* V_N near the Si3N4/GaN(1-100) interface, d = 4.1 Å from interface 2 into a-Si3N4, local coordination 3 × Si: TASK (remark: one site in one model; shallow levels aren't counted) defect charge q stable over the whole GaN bandgap 1 e